Simulation summary

## Ge(111):H (1 H per top Ge), etch step (*Ge)GeF3 + HCl(g) → *GeH + GeClF3(g) (HCl breaking the last Ge-Ge back bond; once the site has reacted with 2 HF), 1.25 nm² slab model
RPBE//r²SCAN+rVV10 results
remark: r2SCAN+rVV10 missed its lab check on barriers
E_a (from the adsorbed state): 1.43 eV
ΔE‡ measured from the separated reactants: 1.44 eV

## (2×1)-reconstructed Si(100) carrying one Cl on every dimer atom, etch step (*Si)2(*SiCl)SiCl + Cl(g) → (*Si)(*SiCl)SiCl2 + *Si• (Cl• breaking the Si-Si back bond; biaxially strained by +2%), A = 1.23 nm² per surface cell
r²SCAN+rVV10 results
remark: this method missed its lab check on barriers; a barrierless path may exist; semilocal DFT tends to lower or remove radicals' barriers; the saddle may be that of another motion
E_a from the adsorbed state: 0.03 eV
reverse barrier: 1.28 eV

## monoclinic HfO2(-111), bare, reaction MgCp2 → Mg(C5H5)* + C5H5* (dissociative adsorption), lateral cell size 1.31 nm²
r²SCAN+rVV10 results
remark: this method missed its lab check on barriers; a lower path may exist
activation energy E_a measured from the adsorbed state: 0.35 eV
E(TS) − E(separated reactants): -0.73 eV
reverse barrier: 1.34 eV
overall activation energy (maximum energy increase from any state to any later state): 0.35 eV

## α-cristobalite SiO2(101) with 4.9 single silanols per nm², reaction O-Ni(iPr-amd)* + H2O + H2O → O-Ni(OH)* + HiPr-amd + H2O (co-reactant's ligand exchange; following O-H* + Ni(iPr-amd)2 → O-Ni(iPr-amd)* + HiPr-amd; the grafted Ni is bonded to one O and one OH of the surface; iPr-amd = N,N'-diisopropylacetamidinato), 1.63 nm² cell
HSE06-D3(BJ)//r²SCAN+rVV10 results
remark: r2SCAN+rVV10 missed its lab check on barriers; a higher saddle may lie on the way; a spin crossing wasn't calculated; the reference surface isn't in its lowest form; the reference surface relaxed to a lower form
E_a from the adsorbed state: 0.57 eV
apparent barrier referenced to separated reactants: -1.07 eV
energy barrier of the reverse surface reaction, from adsorbed products: 0.43 eV
overall reaction barrier, maximum energy rise from any state to a subsequent state, including product desorption: 2.14 eV

## vitreous GeSe, reaction Ge-Se + HF → Ge-F + H-Se of one molecule with one Ge-Se bond, at one Ge–Se bond taken as typical, 2.37 Å long and at 107° to the leaving atom's other bond, attacked Ge coordinated to 2 Se and 2 Ge, leaving Se to 2 Ge
rev-vdW-DF2 on r²SCAN+rVV10 geometries results
remark: barely checked against measurements; a learned potential made the glass; other bonds change too; probably about 0.2 eV too low, to judge by coupled cluster on molecules
activation energy E_a from the lowest-energy pre-reaction state at the bond: 0.79 eV

## fluorinated α-Al2O3(0001) with 10.2 F/nm², ligand transfer F* + SiCl4 → Cl* + SiFCl3, which hands Cl to a top Al atom (originally bonded to 2 O and 2 F; already with 1 Cl in place of as many F), A = 1.37 nm² per surface cell
ωB97M-V//r²SCAN+rVV10 results
remark: r2SCAN+rVV10 missed its lab check on barriers; a lower path may exist; the starting surface has a lower form
E_a from the adsorbed state: 1.70 eV
energy of the TS referenced to the separated reactants: 1.30 eV
transition-state energy relative to the adsorbed products: 0.99 eV

## otherwise passivated Si(001)-(2×1):H surface, reaction Ga(CH3)2* + H* → GaCH3* + CH4(g) (elimination from an adsorbed fragment; the group's CH3 leaves with the other site's H) at neighbouring atoms of two dimers in one row (Ge-Ga(CH3)2 and Ge-H), lateral cell size 2.36 nm²
HSE06-D3(BJ)//r²SCAN+rVV10 results
remark: not checked against measurements
energy barrier: 1.69 eV
reverse energy barrier from the product state before desorption: 1.66 eV

## bare (110)-oriented rutile SnO2 surface, etch step NF3(g) → 2 F (each on 1 Sn) + NF (on 1 O) (NF3 breaking its N-F bond), 1.29 nm² slab model
RPBE//r²SCAN+rVV10 results
remark: not checked against measurements; sensitive to the slab's thickness
E_a (from the adsorbed state): 0.22 eV
ΔE‡ measured from the separated reactants: 0.36 eV
reverse barrier: 2.99 eV
overall activation energy (maximum energy increase from any state to any subsequent state): 0.36 eV

## F-terminated m-ZrO2(-111) (18.0 F nm⁻²), ligand transfer F* + Zn(C2H5)2 → C2H5* + ZnF(C2H5), which hands C2H5 to a top Zr atom (originally bonded to 5 F and 3 O), A = 1.33 nm² per surface cell
HSE06-D3(BJ)//r²SCAN+rVV10 results
remark: r2SCAN+rVV10 missed its lab check on barriers; the starting site has a lower form; the surface is metastable, as it has a lower form
E_a from the adsorbed state: 0.80 eV
energy of the TS referenced to the separated reactants: 0.15 eV
transition-state energy relative to the adsorbed products: 0.28 eV
overall activation energy with desorption included, taken as the largest climb from any state to a later one: 1.54 eV

## otherwise clean GaN(10-10), reaction In(CH3)2* + H* → InCH3* + CH4(g) (elimination from an adsorbed fragment; the group's CH3 leaves with the other site's H) at two bonded surface atoms (Ga-H and N-In(CH3)2), 1.32 nm² cell
RPBE//r²SCAN+rVV10 results
remark: not checked against measurements; the surface rearranged as it relaxed
energy barrier: 2.08 eV
energy barrier of the reverse surface reaction, from adsorbed products: 2.12 eV

## hydroxylated anatase TiO2(001) (4.7 terminal OH nm⁻²), reaction OH* + AcOH → OAc* + H2O (surface group's replacement), lateral cell area of 1.28 nm²
r²SCAN+rVV10 results
remark: not checked against measurements; a higher saddle may lie on the way; the saddle covers only a later part of the step
E_a from the adsorbed state: 0.31 eV
apparent barrier referenced to separated reactants: -0.67 eV
overall reaction barrier, maximum energy rise from any state to a subsequent state, including product desorption: 0.90 eV

## Ru(10-10) with 1.1 O/nm² on the terrace, etch step *RuO3 + *O → RuO4(g) (the Ru is an adatom, and takes O from the terrace), A = 0.92 nm² per surface cell
RPBE//r²SCAN+rVV10 results
remark: not checked against measurements; a higher saddle may lie on the way; its electronic state is in doubt; r2SCAN+rVV10's magnetism here may be an artefact; the saddle may be that of another motion
reaction barrier: 0.60 eV
transition-state energy relative to the adsorbed products: 0.49 eV
overall activation energy with desorption included, taken as the largest climb from any state to a later one: 5.29 eV

## pristine InAs(110) surface, etch step (*AsF)(*F)2InF → the surface without it + InF3(g) (InF3 leaving; once the site has reacted with 3 F2), A = 1.57 nm² per surface cell
ωB97M-V//r²SCAN+rVV10 results
remark: not checked against measurements; it's only for a move to another site; the saddle covers only part of the step; the saddle may be that of another motion
reaction barrier: 0.44 eV
transition-state energy relative to the adsorbed products: 0.44 eV
overall activation energy with desorption included, taken as the largest climb from any state to a later one: 2.12 eV

## InP(001)-2×2:H, reaction In(CH3)3(g) + H* → In(CH3)2* + CH4(g) (exchange with a surface group; the molecule's C atom bonds to the surface group's H atom, and the rest of the molecule stays on the surface) at a surface P atom, one H per dimer, 1.39 nm² cell
HSE06-D3(BJ)//r²SCAN+rVV10 results
remark: not checked against measurements
E_a from the adsorbed state: 0.90 eV
apparent barrier referenced to separated reactants: -0.27 eV
energy barrier of the reverse surface reaction, from adsorbed products: 1.80 eV

## hydroxylated hexagonal La2O3(0001), with 10.0 OH per nm², reaction O-H* + WF6 → O-WF5* + HF (first ligand exchange), 1.20 nm² cell
ωB97M-V//r²SCAN+rVV10 results
remark: r2SCAN+rVV10 missed its lab check on barriers; a higher saddle may lie on the way; a more strongly bound state lies off this path; other bonds change too
E_a from the adsorbed state: 1.05 eV

## vitreous ZrSiO4, reaction Si-O + H2 → Si-H + H-O of one molecule with one Si-O bond, at a representative 1.65 Å Si–O bond, with the attacked Si coordinated by 4 O, and the leaving O by 1 Si and 2 Zr at 98° and 139° to that bond
r²SCAN+rVV10 results
remark: barely checked against measurements; a learned potential made the glass; probably about 0.2 eV too low, to judge by coupled cluster on molecules; the search is unsure in glasses with a metal; includes the molecule's move from another atom, where it may react more easily; the attacked bond doesn't fully break
activation energy E_a from the lowest-energy pre-reaction state at the bond: 2.38 eV